polycrystal of Cu + 0.15% Y with 120 nm grains separated by Σ5(310) boundaries / VASP (PBEsol) with Borisov's relation / activation energy for self-diffusion in the solute-decorated grain boundary: 1.83 eV / solute concentration in the bulk of the grains: 0.056 at% / ΔE_seg: -2.13 eV / decimal logarithm of the life in hours: 6.43
polycrystal of Cu + 0.12% Zr with 130 nm grains separated by Σ5(310) boundaries / DFT-PBE / activation energy for self-diffusion in the solute-decorated grain boundary: 1.36 eV / ΔE_seg: -1.80 eV